First-principles data

## diamond cubic Si in Fd3̄m, Cᵢ–Ge_Si complex, charge -1, spin 1/2, about Cs symmetry, nucleus: Si with 4 Si at 2.32 to 2.36 Å, 3.69 Å from the atom with the most spin, mean of 2 alike
PBEsol on HSE06 geometries results
Voronoi spin population of the atom: 0.025 electrons